[revPBE+D3] ordered Ga0.5Al1.5BN3 (P31m), Hg incorporated on the B sublattice, 16.7% Hg (remark: doubtful: the moment doesn't fit the electron count, so bands are partly filled on this k-mesh): total magnetization of the cell = 0.858 μB, largest on-site spin moment = 0.066 μB
[LDA] ordered Ge0.25Si0.75O2 (Cmmm), neutral Si vacancy (site 1 of 2), 24-atom cell (remark: doubtful: the moment doesn't fit the electron count, so bands are partly filled on this k-mesh): total magnetization of the cell = 3.642 μB, largest on-site spin moment = 0.475 μB
[PBE+D3(BJ)] ordered Cd0.5Hg0.5Br2 (P-4m2), Li incorporated on the Cd sublattice, under +2% of biaxial strain in the (001) plane, 1 in 4 (remark: doubtful: the moment doesn't fit the electron count, so bands are partly filled on this k-mesh): total magnetization of the cell = 0.833 μB, largest on-site spin moment = 0.077 μB
[SCAN] Al3As2Sb (Imm2), neutral Sb vacancy, 30-atom cell: total magnetization of the cell = 1 μB, largest on-site spin moment = 0.060 μB
[r2SCAN] In3Ga2AlN6 (P3m1), Fe incorporated on the Ga sublattice (site 2 of 2), 1 in 6: total magnetization of the cell = 5 μB, largest on-site spin moment = 3.600 μB
[r2SCAN] CuCrS2 (R3m), Co incorporated on the Cr sublattice, under +3% of biaxial strain in the (0001) plane, 25% Co: total magnetization of the cell = 9 μB, largest on-site spin moment = 2.782 μB
[LDA] ordered GaTe0.25Se0.75 (P3m1), As incorporated on the Se sublattice (site 2 of 3), 16.7% As (remark: doubtful): total magnetization of the cell = 0.004 μB, largest on-site spin moment = 0.001 μB
[LDA] Sn2PtS6 (P-3m1), As substituting for S (site 1 of 3), 1 in 24 (remark: doubtful: the moment doesn't fit the electron count, so bands are partly filled on this k-mesh): total magnetization of the cell = 0.626 μB, largest on-site spin moment = 0.081 μB
[PBEsol+D3(BJ)] BeBr2 (Ibam), neutral Br vacancy, 30-atom cell: total magnetization of the cell = 1 μB, largest on-site spin moment = 0.074 μB
[r2SCAN] InGa2PAs2 (P3m1), Si substituting for Ga (next to 1 As and 3 P), 25% Si (remark: doubtful): total magnetization of the cell = 0.143 μB, largest on-site spin moment = 0.038 μB
[PBE] HfSSe (P3m1), neutral Cu interstitial, 27-atom cell (remark: doubtful): total magnetization of the cell = 0.000 μB, largest on-site spin moment = 0.000 μB
[LAK] spinel CdCr2S4, Co incorporated on the Cr sublattice, 12.5% Co: total magnetization of the cell = 23 μB, largest on-site spin moment = 3.075 μB
[HSE06] CuPt-ordered In0.5Ga0.5Sb, neutral Sb-on-In antisite, 28-atom cell: total magnetization of the cell = 0.000 μB, largest on-site spin moment = 0.000 μB
[PBE0] ordered W0.5Mo0.5S1.5Se0.5 (P3m1), neutral W-on-S antisite (site 2 of 3), 24-atom cell (remark: doubtful): total magnetization of the cell = 0.500 μB, largest on-site spin moment = 0.659 μB
[LDA] ordered Mg2Ge0.5Si0.5O4 (Ima2), Cu incorporated on the Mg sublattice (site 1 of 4), 1 in 8 (remark: doubtful): total magnetization of the cell = 1 μB
[PBEsol] YScInN3 (I4mm), Ti substituting for Sc, 1 in 5 (remark: doubtful): total magnetization of the cell = 0.146 μB, largest on-site spin moment = 0.053 μB
[PBE+D4] InGaZnO4 (R3m), N incorporated on the O sublattice (next to 3 In and 1 Zn), 1 in 16: total magnetization of the cell = 1 μB, largest on-site spin moment = 0.392 μB
[PBEsol] RbPb2PBr2 (P-6m2), Se incorporated on the Br sublattice, 25% Se (remark: doubtful): total magnetization of the cell = 0.183 μB, largest on-site spin moment = 0.057 μB
[PBEsol] α-Si3N4, S incorporated on the N sublattice (site 3 of 4), 1 in 16: total magnetization of the cell = 1 μB, largest on-site spin moment = 0.091 μB
[r2SCAN] ordered Cd0.5Zn0.5Se0.5Te0.5 (P3m1), vanadium incorporated on the Zn sublattice (next to 1 Se and 3 Te), 1 in 8 (remark: doubtful: the moment doesn't fit the electron count, so bands are partly filled on this k-mesh): total magnetization of the cell = 2.889 μB, largest on-site spin moment = 2.417 μB
[r2SCAN] Zn3SSeTe (P3m1), neutral Zn vacancy (next to 4 Te), 36-atom cell (remark: doubtful): total magnetization of the cell = 0.215 μB, largest on-site spin moment = 0.040 μB
[PBE] Ti3Sn3N8 (P-6), C substituting for N (next to 3 Ti), 4.17% C: total magnetization of the cell = 1 μB, largest on-site spin moment = 0.341 μB
[r2SCAN] HfO2 (Pca21), P incorporated on the O sublattice (3-fold site), 1 in 16: total magnetization of the cell = 1 μB, largest on-site spin moment = 0.387 μB
[r2SCAN+D3(BJ)-ATM] ordered AlSe0.75S0.25 (P3m1), Si incorporated on the Al sublattice (site 2 of 4), 1 in 16 (remark: doubtful): total magnetization of the cell = 0.111 μB, largest on-site spin moment = 0.004 μB